Calculated properties

r2SCAN+rVV10 run on rubidium magnesium bromide Rb2MgBr4 [P2_1/m, #11] finished: density-of-states mass of conduction electrons = 0.37 m₀, conduction-band effective DOS at 300 K = 5.6e+18 cm^-3, spacing of the two lowest CBs = 1.74 eV, hole eff. mass = 1.4 m₀, effective hole mass for density of states calculations = 7.0 m₀, effective density of states in the valence band at 300 K = 4.6e+20 cm^-3